Within DFT-HSE06, TiPdSi (titanium palladium silicide) (space group P-62m, hexagonal) is found to have a lowest q = 0 optical phonon frequency ν_opt (minus sign if imaginary) of 99.61 cm^-1.
Within PET-OMat-S (machine-learned potential), Hf2PdSi2 (hafnium palladium silicide) (space group C2/m, monoclinic) is found to have a lowest q = 0 optical phonon frequency ν_opt (minus sign if imaginary) of 88.35 cm^-1.
Within DFT-PBEsol, Sc2TaNbN4O2 (space group Pm, monoclinic) is found to have a lowest q = 0 optical phonon frequency ν_opt (minus sign if imaginary) of 99.40 cm^-1, an average high-frequency dielectric constant of 8.527 and a static refractive index n(0) averaged over directions of 2.920.
Au2MoO4 (space group Fd-3m) was studied in DFT-PBEsol, where its lowest q = 0 optical phonon frequency ν_opt (minus sign if imaginary) equals -224.2 cm^-1.
Within DFT-PBEsol, In3GaP4 (space group Amm2) (+2.25% biaxial strain in the (001) plane, other dimensions held) is found to have a lowest q = 0 optical phonon frequency ν_opt (minus sign if imaginary) of 54.56 cm^-1.
Within DFT-PBEsol, Cu4CdSnS6 (copper cadmium tin sulfide) (space group P2/m, monoclinic) is found to have a lowest q = 0 optical phonon frequency ν_opt (minus sign if imaginary) of 43.94 cm^-1.
Within DFT-PBEsol, Nb2Cr3Mo4 (space group P-3m1) is found to have a lowest q = 0 optical phonon frequency ν_opt (minus sign if imaginary) of 133.2 cm^-1.
Within MACE-MPA-0 (machine-learned potential), V4Mn (space group I4/m) is found to have a lowest q = 0 optical phonon frequency ν_opt (minus sign if imaginary) of 186.8 cm^-1.